formula, system, method, remark, ground-state intrinsic atomic orbital (IAO) charge on the silicon atom [e]
HfO2/SiO2 on (001) Si0.75Ge0.25 coherently strained to silicon, "Si atom (bonded to 1 S at 2.11 Å, 2 Ge at 2.34 Å and 1 Si at 2.42 Å; bonded to the added S; 0.9 Å into the Si0.75Ge0.25 from the Si0.75Ge0.25/SiO2 interface at the channel's lower face) at a Si dangling bond (backed by two Ge and one Si) with added S (charge -1; 0.2 Å into the Si0.75Ge0.25 from the Si0.75Ge0.25/SiO2 interface at the channel's lower face) in a stack", HSE06 hybrid DFT, one small model of the interface; the alloy is an ordered stand-in, 0.20
SiO2 on Si0.5Ge0.5(001) strained to Si, Si atom (bonded to 3 O at 1.64 to 1.66 Å and 1 Si at 2.51 Å; 1.3 Å from the defect's centre; 3.7 Å into the amorphous SiO2 from the interface) at an O vacancy (charge 0; 4.5 Å into the amorphous SiO2 from the interface) in a stack, HSE06 hybrid DFT, one small model of the interface; the alloy is an ordered stand-in, 1.40
nitrided SiO2/4H-SiC(11-20), Si atom (bonded to 1 N at 1.75 Å and 3 C at 1.85 to 1.96 Å; 3.0 Å from the defect's centre; 2.2 Å into the 4H-SiC from the interface) at interstitial H (charge +1; 4.8 Å into the 4H-SiC from the interface) in a stack, HSE06 hybrid DFT, one small model of the interface, 1.21
SiO2 on Si(001), Si atom (bonded to 4 O at 1.60 to 1.63 Å; bonded to the added O; 3.1 Å into the amorphous SiO2 from the interface) at a Si dangling bond (backed by three O) with added OH (charge 0; 2.6 Å into the amorphous SiO2 from the interface) in a stack, HSE06 hybrid DFT, one small model of the interface, 1.83
monoclinic HfO2(001) on amorphous SiO2, Si atom (bonded to 3 O at 1.54 to 1.58 Å; 2.2 Å from the defect's centre; 4.6 Å into the amorphous SiO2 from the interface) at an O vacancy (charge +2; 4.9 Å into the amorphous SiO2 from the interface) in a stack, HSE06 hybrid DFT, one small model of the interface, 1.89
HfO2/SiO2 gate stack on Si(001), Si atom (bonded to 4 O at 1.59 to 1.64 Å; 2.9 Å from the defect's centre; 1.2 Å into the amorphous SiO2 from the SiO2/HfO2 interface nearest the channel's upper face) at an O vacancy (charge +2; 0.9 Å into the amorphous SiO2 from the SiO2/HfO2 interface nearest the channel's upper face) in a stack, HSE06 hybrid DFT, one small model of the interface; includes a wider rearrangement of the stack; atoms move off their sites; a lower structure may be missing, 1.80
"Hf0.5Zr0.5O2 (orthorhombic, (100) orientation) on SiO2 (amorphous)", Si atom (bonded to 4 O at 1.59 to 1.64 Å; 2.2 Å from the defect's centre; 1.5 Å into the amorphous SiO2 from the interface) at an O vacancy (charge +2; 0.6 Å into the amorphous SiO2 from the interface) in a stack, HSE06 hybrid DFT, one small model of the interface; the alloy is an ordered stand-in; includes a wider rearrangement of the stack; atoms move off their sites, 1.78
Si4O5N2 film on the Si(001) substrate, Si atom (bonded to 3 O at 1.63 to 1.64 Å and 1 N at 1.72 Å; bonded to the added O; 2.7 Å into the amorphous Si4O5N2 from the interface) at an N dangling bond (backed by two Si) with O in place of the N (charge 0; 3.6 Å into the amorphous Si4O5N2 from the interface) in a stack, HSE06 hybrid DFT, one small model of the interface, 1.73
Al2O3/SiO2 on Si(001), Si atom (bonded to 1 O at 1.64 Å and 2 Si at 2.32 Å; 0.0 Å from the defect's centre; 0.6 Å into the Si from the Si/SiO2 interface at the channel's upper face) at a Si dangling bond (backed by two Si and one O) (charge 0; spin moment 1 μB; 0.6 Å into the Si from the Si/SiO2 interface at the channel's upper face) in a stack, HSE06 hybrid DFT, one small model of the interface, 0.53
HfO2 film on the Si(001) substrate, Si atom (bonded to 1 B at 2.04 Å and 3 Si at 2.35 to 2.37 Å; bonded to the added B; 1.8 Å into the Si from the interface) at a Si dangling bond (backed by two Si and one O) with B in place of the Si (charge 0; 1.1 Å into the Si from the interface) in a stack, HSE06 hybrid DFT, one small model of the interface, -0.01
SiO2-on-GaN heterostructure with (1-100) substrate orientation, Si atom (bonded to 3 O at 1.54 to 1.59 Å; 3.0 Å from the defect's centre; 2.0 Å into the amorphous SiO2 from the interface) at an N vacancy (charge +3; 0.6 Å into the GaN from the interface) in a stack, HSE06 hybrid DFT, one small model of the interface; includes a wider rearrangement of the stack; atoms move off their sites, 1.87